ZnTlAsSe [R3m] by r2SCAN+D4 (remark: doubtful: it includes the strain energy of another functional's geometry) → formation energy from the elements -0.30 eV per atom